First-principles data

DFT (r2SCAN) gives HfMo2Ga2 in P4/mbm a 4p orbital population per Ga atom (occupied states) of 2.2 and a normalized first moment of the occupied Ga 4p projected density of states about EF of -3.51 eV. DFT (r2SCAN) predicts that Cr4As3P in Pmm2 has a 3d orbital population per Cr atom (occupied states) of 4.9, a normalized first moment of the occupied Cr 3d projected density of states about EF of -2.76 eV, a 4s orbital population per As atom (occupied states) of 1.6, a normalized first moment of the occupied As 4s projected density of states about EF of -11.67 eV, a 4p orbital population per As atom (occupied states) of 3.8 and a normalized first moment of the occupied As 4p projected density of states about EF of -3.74 eV. DFT (r2SCAN) gives HP-bismuth(III) oxide a 6s orbital population per Bi atom (occupied states) of 1.7, an occupied Bi 6s band centre relative to the VBM of -8.31 eV, a 6p orbital population per Bi atom (occupied states) of 1.4, an occupied Bi 6p band centre relative to the VBM of -3.45 eV, a 2p orbital population per O atom (occupied states) of 5.0 and an occupied O 2p band centre relative to the VBM of -2.39 eV. DFT (r2SCAN) predicts that La21Co8Sn7C12 in Fm-3m has a 5d orbital population per La atom (occupied states) of 2.0, a normalized first moment of the occupied La 5d projected density of states about EF of -2.07 eV, a 4f orbital population per La atom (occupied states) of 0.2, a normalized first moment of the occupied La 4f projected density of states about EF of -1.62 eV, a 3d orbital population per Co atom (occupied states) of 7.7 and a normalized first moment of the occupied Co 3d projected density of states about EF of -2.39 eV. DFT (r2SCAN) gives Pt4Cu3Ga2 in C2/m a 5d orbital population per Pt atom (occupied states) of 9.1, a normalized first moment of the occupied Pt 5d projected density of states about EF of -3.49 eV, a 3d orbital population per Cu atom (occupied states) of 9.7, a normalized first moment of the occupied Cu 3d projected density of states about EF of -2.67 eV, a 4s orbital population per Ga atom (occupied states) of 1.2 and a normalized first moment of the occupied Ga 4s projected density of states about EF of -7.68 eV. r2SCAN+U predicts that CuZnNiF6 in P42nm has a 3d orbital population per Cu atom (occupied states) of 9.1, an occupied Cu 3d band centre relative to the VBM of -3.16 eV, a 3d orbital population per Zn atom (occupied states) of 10, an occupied Zn 3d band centre relative to the VBM of -3.47 eV, a 3d orbital population per Ni atom (occupied states) of 8.1 and an occupied Ni 3d band centre relative to the VBM of -1.94 eV. DFT (r2SCAN) predicts that fluorite cadmium(II) fluoride has a 4d orbital population per Cd atom (occupied states) of 10, an occupied Cd 4d band centre relative to the VBM of -4.58 eV, a 2p orbital population per F atom (occupied states) of 5.8 and an occupied F 2p band centre relative to the VBM of -1.63 eV. DFT (r2SCAN) gives SrMg2Cu9 in P63/mmc a 3d orbital population per Cu atom (occupied states) of 9.8 and a normalized first moment of the occupied Cu 3d projected density of states about EF of -3.17 eV.